Simulation summary

Q: What does r2SCAN give for N_O in amorphous Ga-Zn oxide (Ga:Zn = 1:1) (at an O site originally bonded to Ga at 1.88 Å, Ga at 1.88 Å, Ga at 1.97 Å) (remark: a learned potential made the glass; not checked against measurements, and a related check on crystals missed; one site in one model)?
A: The O-vacancy filling reaction energy vs. ½N$_{2}$ (q$_{empty}$ = 0, q$_{filled}$ = -1, E$_{F}$ at CBM, favorable below zero) is -1.17 eV and the O-vacancy filling reaction energy vs. ½N$_{2}$ (q$_{empty}$ = +2, q$_{filled}$ = -1, E$_{F}$ at CBM, favorable below zero) is -1.73 eV.

Task: estimate the r2SCAN result for F on O's site in amorphous InGaZnO4 (at an O site originally bonded to Ga at 1.83 Å, Ga at 1.85 Å, Zn at 1.96 Å) (remark: a learned potential made the glass; not checked against measurements; one site in one model).
Answer: O-vacancy filling reaction energy vs. ½F$_{2}$ (q$_{empty}$ = 0, q$_{filled}$ = +1, E$_{F}$ at CBM, favorable below zero) -4.49 eV and O-vacancy filling reaction energy vs. ½F$_{2}$ (q$_{empty}$ = +2, q$_{filled}$ = +1, E$_{F}$ at CBM, favorable below zero) -4.24 eV

Q: What does r2SCAN give for substitutional F at the O site in a-InGaZnO with In:Ga:Zn = 1:3:6 (at an O site originally bonded to Ga at 1.79 Å, Zn at 1.90 Å, Zn at 2.00 Å) (remark: a learned potential made the glass; not checked against measurements; one site in one model; a lower form of another sort isn't counted)?
A: The O-vacancy filling reaction energy vs. ½F$_{2}$ (q$_{empty}$ = 0, q$_{filled}$ = +1, E$_{F}$ at CBM, favorable below zero) is -4.04 eV and the O-vacancy filling reaction energy vs. ½F$_{2}$ (q$_{empty}$ = +2, q$_{filled}$ = +1, E$_{F}$ at CBM, favorable below zero) is -3.48 eV.

Task: estimate the DD-PBE0 result for substitutional N at the O site in a-InGaZnO with In:Ga:Zn = 3:1:1 (at an O site originally bonded to In at 2.06 Å, In at 2.06 Å, In at 2.17 Å) (remark: a learned potential made the glass; not checked against measurements, and a related check on crystals missed; one site in one model).
Answer: O-vacancy filling reaction energy vs. ½N$_{2}$ (q$_{empty}$ = 0, q$_{filled}$ = -1, E$_{F}$ at CBM, favorable below zero) 0.93 eV and O-vacancy filling reaction energy vs. ½N$_{2}$ (q$_{empty}$ = +2, q$_{filled}$ = -1, E$_{F}$ at CBM, favorable below zero) -0.29 eV

Q: What does r2SCAN give for substitutional N at the O site in a-InGaZnO with In:Ga:Zn = 1:4:1 (at an O site originally bonded to Ga at 1.85 Å, Ga at 1.91 Å, Ga at 2.01 Å) (remark: a learned potential made the glass; not checked against measurements, and a related check on crystals missed; one site in one model)?
A: The O-vacancy filling reaction energy vs. ½N$_{2}$ (q$_{empty}$ = 0, q$_{filled}$ = -1, E$_{F}$ at CBM, favorable below zero) is -0.24 eV and the O-vacancy filling reaction energy vs. ½N$_{2}$ (q$_{empty}$ = +2, q$_{filled}$ = -1, E$_{F}$ at CBM, favorable below zero) is 0.09 eV.

Q: What does DD-PBE0 give for substitutional Cl at the O site in a-InGaZnO with In:Ga:Zn = 2:3:1 (at an O site originally bonded to Ga at 1.88 Å, Ga at 2.02 Å, Zn at 2.12 Å, In at 2.22 Å) (remark: a learned potential made the glass; not checked against measurements; one site in one model)?
A: The O-vacancy filling reaction energy vs. ½Cl$_{2}$ (q$_{empty}$ = 0, q$_{filled}$ = +1, E$_{F}$ at CBM, favorable below zero) is -1.12 eV and the O-vacancy filling reaction energy vs. ½Cl$_{2}$ (q$_{empty}$ = +2, q$_{filled}$ = +1, E$_{F}$ at CBM, favorable below zero) is -1.47 eV.

Task: estimate the HISS result for Cl_O in amorphous In-Zn oxide (In:Zn = 5:1) (at an O site originally bonded to In at 2.04 Å, In at 2.11 Å, In at 2.15 Å) (remark: a learned potential made the glass; not checked against measurements; one site in one model).
Answer: O-vacancy filling reaction energy vs. ½Cl$_{2}$ (q$_{empty}$ = 0, q$_{filled}$ = +1, E$_{F}$ at CBM, favorable below zero) -2.43 eV and O-vacancy filling reaction energy vs. ½Cl$_{2}$ (q$_{empty}$ = +2, q$_{filled}$ = +1, E$_{F}$ at CBM, favorable below zero) -2.67 eV

Task: estimate the HISS result for Cl_O in amorphous In-Ga oxide (In:Ga = 1:5) (at an O site originally bonded to Ga at 1.87 Å, Ga at 1.91 Å, Ga at 1.92 Å) (remark: a learned potential made the glass; not checked against measurements; one site in one model).
Answer: O-vacancy filling reaction energy vs. ½Cl$_{2}$ (q$_{empty}$ = 0, q$_{filled}$ = +1, E$_{F}$ at CBM, favorable below zero) -1.34 eV and O-vacancy filling reaction energy vs. ½Cl$_{2}$ (q$_{empty}$ = +2, q$_{filled}$ = +1, E$_{F}$ at CBM, favorable below zero) -1.68 eV

Q: What does r2SCAN give for substitutional F at the O site in a-InGaZnO with In:Ga:Zn = 2:1:2 (at an O site originally bonded to Ga at 1.80 Å, Zn at 1.96 Å, In at 2.10 Å) (remark: a learned potential made the glass; not checked against measurements; one site in one model)?
A: The O-vacancy filling reaction energy vs. ½F$_{2}$ (q$_{empty}$ = 0, q$_{filled}$ = +1, E$_{F}$ at CBM, favorable below zero) is -4.25 eV and the O-vacancy filling reaction energy vs. ½F$_{2}$ (q$_{empty}$ = +2, q$_{filled}$ = +1, E$_{F}$ at CBM, favorable below zero) is -4.18 eV.

Q: What does HSE06 (relaxed in HSE06) give for N on O's site in amorphous Ga-Zn oxide (Ga:Zn = 1:5) (at an O site originally bonded to Ga at 1.87 Å, Zn at 2.02 Å, Zn at 2.03 Å, Zn at 2.12 Å) (remark: a learned potential made the glass; not checked against measurements, and a related check on crystals missed; one site in one model)?
A: The O-vacancy filling reaction energy vs. ½N$_{2}$ (q$_{empty}$ = 0, q$_{filled}$ = -1, E$_{F}$ at CBM, favorable below zero) is -0.28 eV and the O-vacancy filling reaction energy vs. ½N$_{2}$ (q$_{empty}$ = +2, q$_{filled}$ = -1, E$_{F}$ at CBM, favorable below zero) is -0.40 eV.

Task: estimate the DD-PBE0 result for Cl on O's site in amorphous Ga2O3 (at an O site originally bonded to Ga at 1.81 Å, Ga at 1.87 Å, Ga at 1.92 Å) (remark: a learned potential made the glass; not checked against measurements; one site in one model).
Answer: O-vacancy filling reaction energy vs. ½Cl$_{2}$ (q$_{empty}$ = 0, q$_{filled}$ = +1, E$_{F}$ at CBM, favorable below zero) 1.08 eV and O-vacancy filling reaction energy vs. ½Cl$_{2}$ (q$_{empty}$ = +2, q$_{filled}$ = +1, E$_{F}$ at CBM, favorable below zero) -1.07 eV

Q: What does r2SCAN give for substitutional F at the O site in a-InGaZnO with In:Ga:Zn = 5:1:6 (at an O site originally bonded to Zn at 2.02 Å, Zn at 2.03 Å, In at 2.17 Å, In at 2.19 Å) (remark: a learned potential made the glass; not checked against measurements; one site in one model)?
A: The O-vacancy filling reaction energy vs. ½F$_{2}$ (q$_{empty}$ = 0, q$_{filled}$ = +1, E$_{F}$ at CBM, favorable below zero) is -4.85 eV and the O-vacancy filling reaction energy vs. ½F$_{2}$ (q$_{empty}$ = +2, q$_{filled}$ = +1, E$_{F}$ at CBM, favorable below zero) is -4.02 eV.